DFT results

LDA gives the neutral Al_W defect (next to 12 Al) in TiW₂Al₅ (P4/mmm, No. 123) (supercell of 32 atoms) an electronic density of states near the Fermi level (within about 0.4 eV) of 0.547 states/eV per atom.
PBEsol predicts that Nb₂WAlC₂ (P3m1, No. 156) has an electronic density of states near the Fermi level (within about 0.4 eV) of 0.414 states/eV per atom.
r2SCAN predicts that Sr₂Cu (I4/mcm, No. 140) has an electronic density of states near the Fermi level (within about 0.4 eV) of 0.776 states/eV per atom.
r²SCAN+rVV10 gives the neutral V_Nb defect (site 1 of 2) in Nb₃CN₂ (R32, No. 155) (supercell of 48 atoms) an electronic density of states near the Fermi level (within about 0.4 eV) of 0.355 states/eV per atom.
SOGGA11 gives Ti₁₂SnPb₃ (Imm2, No. 44) an electronic density of states near the Fermi level (within about 0.4 eV) of 1.243 states/eV per atom.
r2SCAN gives Na8Cu5O10 (Cm) an electronic density of states near the Fermi level (within about 0.4 eV) of 0.156 states/eV per atom, a spin polarisation near the Fermi level of 80.49 % and a largest local magnetic moment (spin contribution) of 0.589 μB.
HSE12s+SOC predicts that ScZrTiNbC₄ (Imma, No. 74) has an electronic density of states near the Fermi level (within about 0.4 eV) of 0.128 states/eV per atom.
BEEF-vdW predicts that the Al_Zn defect (site 2 of 4) in Hf₃VZn₈ (Cm, No. 8) (substituted fraction x = 1/24) has an electronic density of states near the Fermi level (within about 0.4 eV) of 0.664 states/eV per atom, a spin polarisation near the Fermi level of -17.85 %, a total spin moment per cell of 5.107 μB and a largest local magnetic moment (spin contribution) of 2.021 μB.
r²SCAN+rVV10 gives Sc₄FeIn₃ (P4/mmm, No. 123) an electronic density of states near the Fermi level (within about 0.4 eV) of 0.628 states/eV per atom, a spin polarisation near the Fermi level of -36.44 % and a largest local magnetic moment (spin contribution) of 2.379 μB.
HISS gives Hf3Zr5N8 (P-1) an electronic density of states near the Fermi level (within about 0.4 eV) of 0.253 states/eV per atom.
r²SCAN-L gives MoAl₄ (P1, No. 1) an electronic density of states near the Fermi level (within about 0.4 eV) of 0.359 states/eV per atom.
HSE06 predicts that AuSn3 (C2) has an electronic density of states near the Fermi level (within about 0.4 eV) of 0.384 states/eV per atom.